Computed values

zinc-blende InP [F$\bar{4}$3m, #216] was studied in r²SCAN+rVV10, where its phonon thermal conductivity κ$_{ph}$ in the direction where it is highest, from the Boltzmann equation with r2SCAN at room temperature equals 70.79 W m-1 K-1.